DFT results

Compound	Symmetry	Theory	Average volume per atom [Å^3/atom]
orthorhombic Sm$_3$NiSi$_2$	Pnma	DFT-PBEsol	22
Ti3GeO8	P2/m	DFT-HSE06	10
tetragonal Pd$_5$TlP	P4/mmm	DFT-r2SCAN	16
monoclinic Sc$_4$OsCl$_4$	C2/c	DFT-r2SCAN	22
rhombohedral Ac$_2$Ga$_2$Te	R-3m	rev-vdW-DF2	30
cubic Zr$_3$WN$_6$	I2$_1$3	DFT-r2SCAN	13
tetragonal Sc$_2$IrGa	P4/mmm	DFT-r2SCAN	18
monoclinic Pd$_2$AsSe	P2$_1$/c	DFT-r2SCAN	18